{"formula": "Pb2TeS", "sg": "R-3m", "case": "O substituting for S, 1 in 7", "xc": "PBEsol", "lattice constant a [Å]": 4.370, "unit-cell parameter c [Å]": 21.20, "mean dopant-site bond length (CN = 6) [Å]": 2.930, "change in average atomic volume [%]": -0.876}